Simulation summary

compound & functional & shortest bond from adsorbate Si to surface Si [Å] & shortest bond from adsorbate Cl to surface Mo [Å] & shortest bond from adsorbate I to surface Mo [Å] & longest Cl-Si bond length within the adsorbate [Å] & Si-I bond length within the adsorbate [Å] \\
\hline
SiCl2I2 adsorbed on tetragonal MoSi2(110) with mixed Mo/Si termination & rev-vdW-DF2 & 2.55 & 2.56 & 2.83 & 2.31 & 2.75 \\